| formula | space group | functional | mixing enthalpy with respect to I41md NbN and I41md TaN [meV per atom] |
|---|---|---|---|
| TaNbN₂ | Pc | rSCAN | -0.923 |